| Compound | Case | Functional | Remark | Favoured charge state with the Fermi energy at the 4H-SiC VBM [e] | Thermodynamically stable charge state with the Fermi level at the 4H-SiC CBM [e] |
|---|---|---|---|---|---|
| interstitial O near the SiO2/4H-SiC interfaces on both polar faces | 4.6 Å from interface 1 into the 4H-SiC, Si-face (0001) 4H-SiC in contact with SiO2, 1×C + 1×Si bonds for Q = 0, 3×Si bonds for Q = -2 | HISS | one site in one model; shallow levels aren't counted | 0.00 | -2 |